Calculated properties

We ran HSE06 hybrid DFT on Zn at the Al position neighboring Y at the Al position in α-Al₂O₃ (charge 0, spin 1/2, about C1 symmetry, nucleus: Al with 6 O at 1.82 to 1.98 Å, 1.98 Å from the atom with the most spin) and found that its ²⁷Al C_Q is -4.10 MHz, its EFG asymmetry (V_xx − V_yy)/V_zz is 0.74, its Voronoi spin population of the atom is -0.007 electrons, its site-projected net spin of s character (PAW sphere) is -0.002 electrons, its local p-channel spin population (PAW-sphere projection) is -0.003 electrons and its N_d↑ − N_d↓ in the atom's PAW sphere is -0.002 electrons.

When Ge on Al's site next to interstitial H in wurtzite AlN (space group P63mc) (charge -1, spin 1/2, about Cs symmetry, nucleus: Al with 4 N at 1.87 to 1.90 Å, 6.23 Å from the atom with the most spin, mean of 2 alike) is calculated with HSE06 hybrid DFT (remark: this charge is never the stable one), the ²⁷Al C_Q is 2.28 MHz, the EFG asymmetry (V_xx − V_yy)/V_zz is 0.30, the Voronoi spin population of the atom is 0.002 electrons and the site-projected net spin of s character (PAW sphere) is 0.001 electrons.